Tetraisopropoxohafnium adsorbed on a full inhibitor layer of bis(dimethylamino)dimethylsilane (bound by SiMe2(NMe2)2 + H* → SiC4H12N* + C2H7N; 2.1 per nm²) on amorphous SiO2 with 4.1 OH/nm² (1.45 nm² supercell) was studied in r²SCAN+rVV10 (remark: one patch of a glass that a learned potential made; the slab has a lower form), where its shortest distance from the molecule's Hf to an inhibitor's N equals 2.53 Å, its height of the precursor's Hf above the undisturbed layer's top heavy atom equals 2.3 Å and its net Bader charge of the adsorbed molecule equals -0.05 e.